Calculated properties

| Formula | Symmetry | Theory | Result |
|---|---|---|---|
| Ag₄LaSr | Immm | DFT (r2SCAN) | mean net atomic charge of Sr from Bader analysis 1.39 e; mean net atomic charge of La from Bader analysis 1.50 e; mean net atomic charge of Ag from Bader analysis -0.72 e |
| MgPuRbSe₃ | Cmcm | r2SCAN+rVV10 | mean net atomic charge of Rb from Bader analysis 0.82 e; mean net atomic charge of Mg from Bader analysis 1.63 e; mean net atomic charge of Pu from Bader analysis 1.72 e; mean net atomic charge of Se from Bader analysis -1.39 e |
| Ba₃Na₄P₄ | Immm | r2SCAN+rVV10 | mean net atomic charge of Na from Bader analysis 0.77 e; mean net atomic charge of Ba from Bader analysis 1.27 e; mean net atomic charge of P from Bader analysis -1.73 e |
| MoFe2Rh5 | I4/mmm | DFT (r2SCAN) | mean net atomic charge of Mo from Bader analysis 1.04 e; mean net atomic charge of Fe from Bader analysis 0.60 e; mean net atomic charge of Rh from Bader analysis -0.45 e |
| Ce₂PaS₆Tl₂ | C2/m | r2SCAN+rVV10 | mean net atomic charge of Tl from Bader analysis 0.62 e; mean net atomic charge of Ce from Bader analysis 1.87 e; mean net atomic charge of Pa from Bader analysis 2.23 e; mean net atomic charge of S from Bader analysis -1.20 e |
| Ba2Au6SnSi | R-3m | DFT (r2SCAN) | mean net atomic charge of Ba from Bader analysis 1.40 e; mean net atomic charge of Au from Bader analysis -0.74 e; mean net atomic charge of Sn from Bader analysis 0.41 e; mean net atomic charge of Si from Bader analysis 1.25 e |
| YbAgSi | P-62m | DFT (r2SCAN) | mean net atomic charge of Yb from Bader analysis 1.45 e; mean net atomic charge of Ag from Bader analysis -0.48 e; mean net atomic charge of Si from Bader analysis -0.96 e |
| Ce2FeO2S2 | C2/m | DFT (r2SCAN) | mean net atomic charge of Ce from Bader analysis 1.99 e; mean net atomic charge of Fe from Bader analysis 1.26 e; mean net atomic charge of O from Bader analysis -1.32 e; mean net atomic charge of S from Bader analysis -1.30 e |
| Y6Pd13Ga4 | Im-3m | DFT (r2SCAN) | mean net atomic charge of Y from Bader analysis 1.75 e; mean net atomic charge of Pd from Bader analysis -0.87 e; mean net atomic charge of Ga from Bader analysis 0.22 e |
| Br₂Ca₂Cu₂O₄Yb | I4/mmm | r2SCAN+U+rVV10 | mean net atomic charge of Ca from Bader analysis 1.58 e; mean net atomic charge of Yb from Bader analysis 1.95 e; mean net atomic charge of Cu from Bader analysis 0.88 e; mean net atomic charge of O from Bader analysis -1.32 e; mean net atomic charge of Br from Bader analysis -0.79 e |
| Ni₂Sr | C2/m | DFT (r2SCAN) | mean net atomic charge of Sr from Bader analysis 1.26 e; mean net atomic charge of Ni from Bader analysis -0.63 e |
| Sr6Mg23 | Fm-3m | DFT (r2SCAN) | mean net atomic charge of Sr from Bader analysis 1.19 e; mean net atomic charge of Mg from Bader analysis -0.25 e |
| Ge₃Sr₂Zn₆ | P6̄2m | DFT (r2SCAN) | mean net atomic charge of Sr from Bader analysis 1.37 e; mean net atomic charge of Zn from Bader analysis 0.03 e; mean net atomic charge of Ge from Bader analysis -0.97 e |
| Mg₃PdPt₂Sc₃ | P6̄2m | DFT (r2SCAN) | mean net atomic charge of Sc from Bader analysis 1.58 e; mean net atomic charge of Mg from Bader analysis 1.46 e; mean net atomic charge of Pd from Bader analysis -3.21 e; mean net atomic charge of Pt from Bader analysis -2.96 e |
| Ca2Zn5Al3 | Ibam | DFT (r2SCAN) | mean net atomic charge of Ca from Bader analysis 1.38 e; mean net atomic charge of Zn from Bader analysis -0.92 e; mean net atomic charge of Al from Bader analysis 0.62 e |
| As₇Co₁₂Mg₂ | P6̄ | DFT (r2SCAN) | mean net atomic charge of Mg from Bader analysis 1.68 e; mean net atomic charge of Co from Bader analysis 0.08 e; mean net atomic charge of As from Bader analysis -0.62 e |
| AgNbO₃ | R3c | DFT (r2SCAN) | mean net atomic charge of Ag from Bader analysis 0.72 e; mean net atomic charge of Nb from Bader analysis 2.87 e; mean net atomic charge of O from Bader analysis -1.20 e |
| CdSe₃Zn₂ | Cc | r2SCAN+rVV10 | mean net atomic charge of Cd from Bader analysis 0.80 e; mean net atomic charge of Zn from Bader analysis 0.83 e; mean net atomic charge of Se from Bader analysis -0.82 e |
| C₄H₁₂Cu₃Mo₂N₂O₁₀ | P1̄ | r2SCAN+U+rVV10 | mean net atomic charge of N from Bader analysis -1.11 e; mean net atomic charge of H from Bader analysis 0.22 e; mean net atomic charge of Cu from Bader analysis 1.23 e; mean net atomic charge of Mo from Bader analysis 2.73 e; mean net atomic charge of C from Bader analysis 0.30 e; mean net atomic charge of O from Bader analysis -1.08 e |
| CuGe₂Rh | Pmc2₁ | DFT (r2SCAN) | mean net atomic charge of Rh from Bader analysis -0.46 e; mean net atomic charge of Cu from Bader analysis 0.01 e; mean net atomic charge of Ge from Bader analysis 0.22 e |
| Cl₄CuHgRb | P2₁/m | r2SCAN+rVV10 | mean net atomic charge of Rb from Bader analysis 0.88 e; mean net atomic charge of Cu from Bader analysis 0.72 e; mean net atomic charge of Hg from Bader analysis 0.79 e; mean net atomic charge of Cl from Bader analysis -0.60 e |
| AgCl₃CsTl | P2₁/m | r2SCAN+rVV10 | mean net atomic charge of Cs from Bader analysis 0.86 e; mean net atomic charge of Tl from Bader analysis 0.71 e; mean net atomic charge of Ag from Bader analysis 0.54 e; mean net atomic charge of Cl from Bader analysis -0.71 e |
| GeSr₂Zn₃ | Pmm2 | DFT (r2SCAN) | mean net atomic charge of Sr from Bader analysis 1.38 e; mean net atomic charge of Zn from Bader analysis -0.52 e; mean net atomic charge of Ge from Bader analysis -1.20 e |
| FeO₂Rb | Pbca | r2SCAN+U | mean net atomic charge of Rb from Bader analysis 0.85 e; mean net atomic charge of Fe from Bader analysis 1.77 e; mean net atomic charge of O from Bader analysis -1.31 e |